Calculated properties

initially clean TiN(100) with 2.8 O atoms added per nm², recoil ejection of TiO from the surface, single trajectory, recoil energy 7.482 eV, whole TiO group kicked along the outward surface normal, 5 Ti–N bonds to the surface, group's Ti atom 1.65 Å below the topmost atom, 0.71 nm² cell, 0 K by r2SCAN molecular dynamics -> vertical displacement of TiO at 12.71 fs 0.590 Å, vertical displacement of TiO at 23.52 fs 1.02 Å, vertical displacement of TiO at 39.5 fs 1.54 Å, vertical displacement of TiO at 59.15 fs 2.00 Å, vertical displacement of TiO at 90.02 fs 2.52 Å, vertical displacement of TiO at 132.13 fs 3.01 Å